Relaxed structures from a DFT study of the reaction CH3CH2I* → C2H5* + I* on Mo(110) precovered with 5.3 Br per nm²

They can include metastable forms and reference structures, such as a clean host or a free molecule. Learned potentials proposed many of the starting structures, and made any amorphous part.

A slab (Br6Mo64), relaxed in rev-vdW-DF2 with the first 32 atoms held:
70
Lattice="10.9074 0 0 -3.6358 10.2836 0 0 0 25" pbc="T T F"
Mo 0 0 6
Mo 2.727 0 6
Mo 5.454 0 6
Mo 8.181 0 6
Mo -0.909 2.571 6
Mo 1.818 2.571 6
Mo 4.545 2.571 6
Mo 7.272 2.571 6
Mo -1.818 5.142 6
Mo 0.909 5.142 6
Mo 3.636 5.142 6
Mo 6.363 5.142 6
Mo -2.727 7.713 6
Mo 0 7.713 6
Mo 2.727 7.713 6
Mo 5.454 7.713 6
Mo 0.909 1.285 8.226
Mo 3.636 1.285 8.226
Mo 6.363 1.285 8.226
Mo 9.089 1.285 8.226
Mo 0 3.856 8.226
Mo 2.727 3.856 8.226
Mo 5.454 3.856 8.226
Mo 8.181 3.856 8.226
Mo -0.909 6.427 8.226
Mo 1.818 6.427 8.226
Mo 4.545 6.427 8.226
Mo 7.272 6.427 8.226
Mo -1.818 8.998 8.226
Mo 0.909 8.998 8.226
Mo 3.636 8.998 8.226
Mo 6.363 8.998 8.226
Mo 8.165 0.009 10.415
Mo 6.378 5.133 10.415
Mo 5.45 0.014 10.47
Mo -0.903 2.56 10.464
Mo 1.818 2.571 10.484
Mo 4.539 2.582 10.464
Mo 7.272 2.571 10.465
Mo -1.814 5.129 10.47
Mo 3.629 5.147 10.485
Mo 0.897 5.154 10.454
Mo 0 7.713 10.479
Mo 2.736 7.716 10.453
Mo 5.454 7.713 10.484
Mo 8.171 7.71 10.452
Mo -3.629 10.279 10.485
Mo -0.897 10.273 10.454
Mo 6.452 1.244 12.576
Mo 0.971 1.26 12.591
Mo 2.664 3.884 12.592
Mo 8.091 3.899 12.576
Mo -0.95 6.436 12.565
Mo 4.623 6.356 12.561
Mo 0.949 8.991 12.566
Mo 6.285 9.07 12.561
Mo 3.633 1.304 12.731
Mo 9.079 1.321 12.661
Mo 0.003 3.84 12.731
Mo 5.464 3.822 12.66
Mo 1.826 6.432 12.731
Mo 7.31 6.417 12.661
Mo -1.826 8.995 12.731
Mo 3.597 9.01 12.661
Br 3.509 7.333 14.746
Br 7.398 8.093 14.746
Br -0.321 1.978 14.771
Br 3.957 3.165 14.771
Br 0.184 5.663 14.777
Br -0.185 9.765 14.777
